Simulation summary

compound  space group  functional  E<sub>form</sub> [eV atom⁻¹]
orthorhombic HfZrTiN<sub>3</sub>  #44  PET-OMat-S (machine-learned potential)  -1.8
monoclinic NaGeI<sub>3</sub>  #11  PBE+D3(BJ)  -0.9